Compound & Space group & Case & Functional & Result & observed \\
\hline
Al1 La2 Si1 & P21/m & (100) facet, thickness t = 11.7 Å & DFT (r2SCAN) & work function 3.5 eV & - \\
ZnO & Pbca & - & optB88-vdW & theoretical direct band gap 1.045 eV & ZnO (hexagonal, P63mc): band gap = 3.35 eV \\